First-principles data

Crystal & Symmetry & Case & Functional & Remark & Result \\
\hline
low-temperature tetragonal La₂NiO₄ & - & - & HSE06, on the structure from r²SCAN+U, of the electrons alone, at long wavelengths & - & index of refraction 2.145; linear birefringence 0.072 \\
Ga₂HgSe₂Si₆ & P3̄m1, No. 164 & - & r²SCAN+rVV10 & - & K_0 43 GPa \\
GeTe₂Tl & P2₁/c, No. 14 & temperature: 300 & Boltzmann equation in r²SCAN+rVV10 & - & average phonon broadening relative to mode frequency at 300 K from the BTE with the r2SCAN functional 5.64 %; off-diagonal share of the lattice thermal conductivity at 300 K from r2SCAN Boltzmann transport 46.00 % \\
N₁₂W₄Zr₃ & P4/nbm, No. 125 & (101) surface plane & r2SCAN & perhaps lowered by a distortion & surface energy γ 1.33 J m⁻² \\
ScBr₃ (scandium bromide) & R3̄, No. 148 & - & r²SCAN+rVV10 & - & magnetic moment per atom 0.00 μB per atom \\
Cu₃La₃Sb₄ & I4̄3d, No. 220 & - & r2SCAN & - & calculated VBM–CBM gap 0.41 eV \\
CuMnO₆Pt₂ & Cmmm, No. 65 & - & r²SCAN+U & - & mass per unit volume 9.06 g/cm3; formation energy with respect to competing phases 8 meV per atom \\
Be₂Ni₃Si₄ & Imm2, No. 44 & - & isotropic Eliashberg theory in r²SCAN & - & superconducting T_c within the isotropic approximation to Eliashberg theory 5.3 K \\
As₆Cs₅F & P6̄m2, No. 187 & - & r²SCAN+rVV10 & - & magnetic moment per atom 0.00 μB per atom \\
Ba₃Si₈Sr & P3̄m1, No. 164 & - & r2SCAN & - & rigidity modulus 41 GPa; elastic modulus 99 GPa \\
Fe₂H₁₃Mn₅ & R3, No. 146 & - & r2SCAN & - & magnetic moment per atom 0.00 μB per atom \\
BeGa₂O₄ & P2₁/m, No. 11 & compare: mixture & PBEsol & - & GGA-PBEsol atomic volume 11.27 Å³/atom; energy of formation ΔE_f (GGA-PBEsol) -2.126 eV per atom \\
GeIn₄K₄Na₁₂Te₁₂ & I23, No. 197 & - & r2SCAN & - & K_0 17 GPa \\
AsAuC₄Si₃ & P3m1, No. 156 & - & r2SCAN & - & K_0 191 GPa \\
AgCu5O3 & P-3m1 & (0001) surface & r2SCAN & - & ionization potential (IP) 4.76 eV \\
Ge₂HfN₄ & P3̄m1, No. 164 & temperature: 300 & r²SCAN+rVV10 & - & maximum directional lattice thermal conductivity at 300 K from the Boltzmann transport equation with r2SCAN 66.87 W/m-K; isotopically pure average lattice thermal conductivity at 300 K (r2SCAN, BTE) 51.63 W/m-K; r2SCAN BTE 4ph share of heat-carrying phonon scattering at T = 300 K 2.0 %; thermal-conductivity-weighted median phonon mean free path at 300 K from r2SCAN BTE calculations 111.6 nm; lattice thermal conductivity along the a axis at 300 K from the Boltzmann transport equation with r2SCAN 66.87 W/m-K; lattice thermal conductivity along the b axis at 300 K (BTE, r2SCAN) 66.87 W/m-K \\